Simulation summary

With rev-vdW-DF2, we obtain for the reaction Mo(acac)* + H* → Mo* + Hacac* on Mo(111) (Hacac: acetylacetone (enol), acac: acetylacetonate) (remark: the saddle is only one stage's, and another may be higher; DFT didn't follow the whole path) a r(Mo···C) of the scissile bond in the transition structure of 2.30 angstrom, an oxygen-hydrogen distance in the activated complex (bond being formed) of 1.35 angstrom, a magnitude of the TS imaginary frequency with the slab atoms held fixed of 1352 cm⁻¹, a net adsorbate charge at the transition state from Bader analysis of -1.25 e and a ZPE difference between transition state and initial state of -0.08 eV.